Simulation summary

Substitutional erbium on the calcium site in scheelite-type CaMoO4 in #88 (1 in every 4 substituted) was studied in r2SCAN meta-GGA, where its total magnetic moment per cell equals 2 μ_B and its largest single-site spin moment (m_max) equals 2.754 μ_B.
Substitutional strontium on the cesium site in tetragonal Cs2ThBr5I in #107 (1 in every 8 substituted) was studied in r2SCAN+D4, where its total magnetic moment per cell equals 1 μ_B and its largest single-site spin moment (m_max) equals 0.253 μ_B.
Within RS-DDH, a neutral chlorine vacancy in cubic Fr2AgInCl6 in #225 (40 atoms/cell) (remark: doubtful) is found to have a total magnetic moment per cell of 1 μ_B.
A neutral tantalum vacancy (8-fold site) in monoclinic MgTiTa2O8 in #5 (48 atoms/cell) was studied in mTASK, where its total magnetic moment per cell equals 1 μ_B and its largest single-site spin moment (m_max) equals 0.741 μ_B.
Substitutional cadmium on the lutetium site in tetragonal LuBi2O4I in #123 (1 in every 4 substituted) was studied in HSE06 hybrid DFT (remark: doubtful), where its total magnetic moment per cell equals 0.000 μ_B and its largest single-site spin moment (m_max) equals 0.000 μ_B.
Within r2SCAN+rVV10, Te substituting for I (next to 2 In, 3 Rb and 1 Tl) in Rb2TlInI4 in P2/m (1 in 16) is found to have a total magnetic moment per cell of 1 μ_B and a largest single-site spin moment (m_max) of 0.264 μ_B.
Substitutional vanadium on the germanium site in thortveitite-type Sc2Ge2O7 (V doping level: 25%) was studied in optB88-vdW, where its total magnetic moment per cell equals 1 μ_B and its largest single-site spin moment (m_max) equals 0.888 μ_B.
Within MS0, V substituting for Ru in RuAl2 in Fddd (1 in 8) is found to have a total magnetic moment per cell of 2.969 μ_B and a largest single-site spin moment (m_max) of 2.026 μ_B.
Within r2SCAN meta-GGA, Pb substituting for Ag in Ag2Cr2O7 in C2/m (1 in 6) is found to have a total magnetic moment per cell of 1 μ_B and a largest single-site spin moment (m_max) of 0.268 μ_B.
Substitutional barium on the cesium site (18-fold site) in monoclinic Cs6Fe2O5 in #8 (1 in every 12 substituted) was studied in r2SCAN meta-GGA (remark: doubtful: the moment doesn't fit the electron count, so bands are partly filled on this k-mesh), where its total magnetic moment per cell equals 0.567 μ_B and its largest single-site spin moment (m_max) equals 3.270 μ_B.
Within r2SCAN meta-GGA, a neutral S vacancy (site 1 of 3) in Cs2Y2S3Te in P3m1 (32-atom cell) is found to have a total magnetic moment per cell of 0.000 μ_B and a largest single-site spin moment (m_max) of 0.000 μ_B.
Within DFT (PBEsol), substitutional antimony on the magnesium site in rock salt MgSe in #225 (1 in every 27 substituted) (remark: doubtful) is found to have a total magnetic moment per cell of 0.242 μ_B and a largest single-site spin moment (m_max) of 0.057 μ_B.
Within r2SCAN meta-GGA, Eu substituting for La in monoclinic LaTaO4 in P21/c (1 in 4) is found to have a total magnetic moment per cell of 6 μ_B and a largest single-site spin moment (m_max) of 5.963 μ_B.
Within HSE06 hybrid DFT, Ge substituting for As in Ga3AlP2As2 in P-4m2 (1 in 8) (remark: doubtful) is found to have a total magnetic moment per cell of 1 μ_B.
Within r2SCAN+D4, substitutional iodine on the selenium site in tetragonal AuGaSe2 in #84 (1 in every 16 substituted) is found to have a total magnetic moment per cell of 1 μ_B and a largest single-site spin moment (m_max) of 0.141 μ_B.
Within HSE06 hybrid DFT, the neutral aluminum self-interstitial in hexagonal TaCrAlC in #187 (32 atoms/cell) (remark: doubtful) is found to have a total magnetic moment per cell of 15.84 μ_B.
Within HSE06 hybrid DFT, substitutional sulfur on the nitrogen site (site 1 of 3) in rhombohedral Ti4CrC2N3 in #160 (1 in every 12 substituted) (remark: doubtful) is found to have a total magnetic moment per cell of 9.09 μ_B.
Within r2SCAN+rVV10, neutral rhodium on the gallium site in cubic LiRh4GaO8 in #216 (56 atoms/cell) is found to have a total magnetic moment per cell of 2 μ_B and a largest single-site spin moment (m_max) of 1.641 μ_B.
Within mBJ, Cu substituting for In in InNbO4 in P2/c (25% Cu) is found to have a total magnetic moment per cell of 2 μ_B and a largest single-site spin moment (m_max) of 1.125 μ_B.
Substitutional zinc on the niobium site in triclinic Cu3Nb2O8 in #2 (1 in every 4 substituted) was studied in HSE06 hybrid DFT (remark: not the ground state; doubtful: two programs disagree under PBEsol), where its total magnetic moment per cell equals 3 μ_B.
Within DFT (PBEsol), substitutional chromium on the silicon site in ilmenite-type ZnSiO3 in #148 (1 in every 8 substituted) is found to have a total magnetic moment per cell of 2.001 μ_B and a largest single-site spin moment (m_max) of 1.961 μ_B.
Within DFT (PBEsol), substitutional lead on the gallium site in cubic In6Ga2PtO8 in #225 (1 in every 4 substituted) is found to have a total magnetic moment per cell of 0.993 μ_B and a largest single-site spin moment (m_max) of 0.044 μ_B.
Within HSE06 hybrid DFT, a neutral fluorine vacancy in cubic Fr2AgGaF6 in #225 (30 atoms/cell) (remark: doubtful) is found to have a total magnetic moment per cell of 0.500 μ_B and a largest single-site spin moment (m_max) of 0.144 μ_B.
Within LDA+U, V substituting for Si in tetragonal SiS2 in I-42d (1 in 8) is found to have a total magnetic moment per cell of 1 μ_B and a largest single-site spin moment (m_max) of 1.098 μ_B.
Within N12, Sb substituting for Pb in MgPbSn2Te4 in P2/m (1 in 4) (remark: doubtful) is found to have a total magnetic moment per cell of 0.101 μ_B and a largest single-site spin moment (m_max) of 0.016 μ_B.
Within r2SCAN meta-GGA, B substituting for Cu in CuCNS in P63mc (1 in 8) is found to have a total magnetic moment per cell of 2 μ_B and a largest single-site spin moment (m_max) of 0.258 μ_B.
Substitutional antimony on the sulfur site (site 1 of 3) in hexagonal Ga2S3 (1 in every 18 substituted) was studied in WC (remark: doubtful), where its total magnetic moment per cell equals 0.197 μ_B and its largest single-site spin moment (m_max) equals 0.073 μ_B.
Within DFT-LDA, Bi substituting for Sn in ZnIn2SnO6 in R3 (1 in 7) (remark: doubtful: the moment doesn't fit the electron count, so bands are partly filled on this k-mesh) is found to have a total magnetic moment per cell of 0.703 μ_B and a largest single-site spin moment (m_max) of 0.112 μ_B.
Within DD-RSH-CAM, a neutral sodium vacancy (site 2 of 2) in rhombohedral Na2LiScCl6 in #146 (40 atoms/cell) is found to have a total magnetic moment per cell of 1 μ_B and a largest single-site spin moment (m_max) of 0.137 μ_B.
Within vdW-DF-cx, substitutional iridium on the osmium site in rhombohedral Li4OsH6 in #167 (1 in every 4 substituted) (remark: doubtful) is found to have a total magnetic moment per cell of 0.136 μ_B and a largest single-site spin moment (m_max) of 0.025 μ_B.
Substitutional germanium on the antimony site in trigonal KMgSbCl6 in #149 (Ge doping level: 25%) was studied in AM05, where its total magnetic moment per cell equals 1 μ_B and its largest single-site spin moment (m_max) equals 0.278 μ_B.
Bi substituting for Te in AgInTe2 in I-42d (1 in 16) was studied in HISS, where its total magnetic moment per cell equals 1 μ_B and its largest single-site spin moment (m_max) equals 0.331 μ_B.